Simulation summary

compound; space group; system; method; result
HfZrRuRh; F-43m; -; PBEsol+DMFT; "largest lasting moment of a d shell in the paramagnet 0.111 μB; largest instantaneous moment of a d shell 1.475 μB"
Pt₃Sn₂S₂Se₈; P3m1; bromine substituting for sulfur (Br_{S}) (next to 3 Pt), substitution level 1/6; rVV10; substitution energy 0.30 eV